Calculated properties

Task: estimate the PET-OMat-S+D3(BJ) (machine-learned potential) result for SnPtS4 in P3m1.
Answer: shear modulus (Hill average) 27.63 GPa, Young's modulus (Hill average) 68.87 GPa, elastic constant C11 158.1 GPa, elastic constant C12 48.15 GPa, elastic constant C13 17.92 GPa and elastic constant C33 35.69 GPa

Q: What does PET-MAD-S 1.6 (machine-learned potential) give for Sn3C2Ge in P3m1?
A: The shear modulus (Hill average) is 45.77 GPa, the Young's modulus (Hill average) is 117.2 GPa, the elastic constant C11 is 148.7 GPa, the elastic constant C12 is 50.81 GPa, the elastic constant C13 is 52.70 GPa and the elastic constant C33 is 194.9 GPa.

Task: estimate the SevenNet-l3i5 (machine-learned potential) result for ScInAl2O6 in R3.
Answer: shear modulus (Hill average) 92.02 GPa, Young's modulus (Hill average) 234.6 GPa, elastic constant C11 350.3 GPa, elastic constant C12 156.3 GPa, elastic constant C13 91.03 GPa and elastic constant C33 237.8 GPa

Task: estimate the MACE-MPA-0 (machine-learned potential) result for LaYAl2O6 in P4/mmm.
Answer: shear modulus (Hill average) 123.3 GPa, Young's modulus (Hill average) 305.2 GPa, elastic constant C11 333.6 GPa, elastic constant C12 126.9 GPa, elastic constant C13 122.1 GPa and elastic constant C33 338.6 GPa

Task: estimate the r2SCAN meta-GGA result for Ga2PAs in P-4m2 (lattice fixed to that of Al2PAs).
Answer: shear modulus (Hill average) 52.02 GPa, Young's modulus (Hill average) 127.2 GPa, elastic constant C11 154.6 GPa, elastic constant C12 22.95 GPa and elastic constant C13 51.62 GPa

Q: What does PET-MAD-S 1.6 (machine-learned potential) give for LuPdGe in P63mc?
A: The shear modulus (Hill average) is 44.60 GPa, the Young's modulus (Hill average) is 117.4 GPa, the elastic constant C11 is 196.5 GPa, the elastic constant C12 is 109.3 GPa, the elastic constant C13 is 73.35 GPa and the elastic constant C33 is 112.4 GPa.

Task: estimate the PET-OMat-S (machine-learned potential) result for Cd5ZnS5Se in P31m.
Answer: shear modulus (Hill average) 18.67 GPa, Young's modulus (Hill average) 50.13 GPa, elastic constant C11 78.07 GPa, elastic constant C12 42.93 GPa, elastic constant C13 36.27 GPa and elastic constant C33 90.66 GPa

Task: estimate the AM05 result for TlCl in Fm-3m.
Answer: shear modulus (Hill average) 9.16 GPa, Young's modulus (Hill average) 24.50 GPa, elastic constant C11 53.18 GPa, elastic constant C12 10.97 GPa and elastic constant C44 4.83 GPa
Experimentally, TlCl (Pm-3m) has a shear modulus of 9.2 GPa and a Young's modulus of 25 GPa.